DFT results

* Rh2CuZn3 in P4/mmm: DFT (r2SCAN) Rh 4d orbital occupancy per atom 8.8, DOS-weighted average of E − EF over occupied Rh 4d states -2.15 eV, Cu 3d orbital occupancy per atom 9.8, DOS-weighted average of E − EF over occupied Cu 3d states -3.37 eV, Zn 3d orbital occupancy per atom 10, DOS-weighted average of E − EF over occupied Zn 3d states -7.16 eV